First-principles data

compound & space group & functional & Debye-averaged speed of sound [km/s] & highest acoustic velocity v_max over all propagation directions [km/s] & min. single-crystal sound speed (all directions) [km/s] & Zac (polycrystalline) [MRayl] & amorphous limit of the lattice thermal conductivity at 300 K from the Cahill model [W/mK] \\
\hline
lanthanum copper tin selenide La₃CuSnSe₇ & P6₃ & r2SCAN & 2.25 & 3.94 & 1.64 & 22.3 & 0.47 \\